{"compound": "Mg3La2Pd2", "space_group": "C2/m", "system": "(100) surface, 14.4 Å film", "method": "MACE-MPA-0 (machine-learned potential)", "surface energy per unit area [J/m2]": 0.9}
{"compound": "YGa3", "space_group": "Pm-3m", "method": "DFT (r2SCAN)", "volume per atom [A^3/atom]": 19}
{"compound": "Hf4NbZn5", "space_group": "P4/mmm, No. 123", "method": "mBEEF", "electronic density of states near the Fermi level (within about 0.4 eV) [states/eV per atom]": 0.529}
{"compound": "Pb3O4", "space_group": "Pbam, No. 55", "system": "Cu on the Pb site (Cu_Pb) (site 2 of 2), 1 out of 12", "method": "DFT (r2SCAN)", "M_tot per cell [μ_B]": 1, "highest spin moment of any atom [μ_B]": 0.620}
{"compound": "CrSn2", "space_group": "Fddd, No. 70", "method": "DFT (PBEsol)", "remark": "not the ground state", "enthalpy of formation [eV/atom]": 0.3}
{"compound": "(110)-oriented Ag3Cu7 surface", "space_group": "P4mm, No. 99", "system": "5.8 Å thick layer", "method": "DFT (LDA)", "remark": "doubtful: it includes the strain energy of another functional's geometry", "surface energy per unit area [J/m2]": 1.6}
{"compound": "SrNiCuZn", "space_group": "R3m", "system": "Li substituting for Zn, 1 in 8", "method": "MACE-MPA-0 (machine-learned potential)", "substitution energy [eV]": 0.7}
{"compound": "Hf3TaN4", "space_group": "Pmm2", "system": "neutral C interstitial, 32-atom cell", "method": "MS-B86bl", "electronic density of states near the Fermi level (within about 0.4 eV) [states/eV per atom]": 0.278}
{"compound": "MoNi4", "space_group": "I4/m", "method": "DFT (PBEsol)", "elastic constant C33 [GPa]": 338.0, "elastic constant C44 [GPa]": 147.8, "Poisson's ratio νH in the Hill approximation": 0.321, "polycrystalline P-wave velocity [km s⁻¹]": 6.317, "transverse sound velocity vt of the polycrystalline aggregate [km s⁻¹]": 3.242, "Debye characteristic temperature from elastic data [K]": 482.8}
{"compound": "Hg6SSe2Te3", "space_group": "P1, No. 1", "method": "DFT (PBEsol)", "cell parameter a [Å]": 4.451, "lattice parameter b [Å]": 8.900, "cell parameter along the c axis [Å]": 9.876}
{"compound": "(010)-oriented IrRh2In3 surface", "space_group": "Cmmm, No. 65", "system": "19.7 Å thick layer", "method": "DFT (r2SCAN)", "E_vac − EF [eV]": 4.7}
{"compound": "SeS2", "space_group": "P1, No. 1", "system": "Sb on the Se site (Sb_Se) (site 1 of 2), 1 out of 12", "method": "rVV10", "average distance from the dopant site to its 2 nearest neighbors [Å]": 2.607, "per-atom volume change ΔV/V0 [%]": -0.428}
{"compound": "(11-20)-oriented MgCd3S3Se surface", "space_group": "P3m1, No. 156", "system": "10.4 Å thick layer", "method": "DFT (LDA)", "electron affinity (EA) [eV]": 4.4}
{"compound": "SrScSb", "space_group": "I4/mmm, No. 139", "system": "Zr on the Sc site (Zr_Sc), 1 out of 10", "method": "DFT (r2SCAN)", "cell parameter a [Å]": 4.642, "cell parameter along the c axis [Å]": 16.87, "average distance from the dopant site to its 8 nearest neighbors [Å]": 3.130, "per-atom volume change ΔV/V0 [%]": -0.191}
{"compound": "Mg3Ga2GeO8", "space_group": "Cm, No. 8", "system": "neutral missing Ga atom (V_Ga) (site 1 of 2), supercell size: 28 atoms", "method": "hybrid DFT (HSE06)", "theoretical width of the largest electronic gap close to EF [eV]": 1.701, "theoretical HOMO-LUMO gap [eV]": 0.348, "M_tot per cell [μ_B]": 3, "highest spin moment of any atom [μ_B]": 0.775}
{"compound": "RbGaSbH", "space_group": "P3m1, No. 156", "system": "neutral Ga-on-Sb antisite defect (Ga_Sb), supercell size: 36 atoms", "method": "MS0", "theoretical width of the largest electronic gap close to EF [eV]": 0.482, "theoretical HOMO-LUMO gap [eV]": 0.482}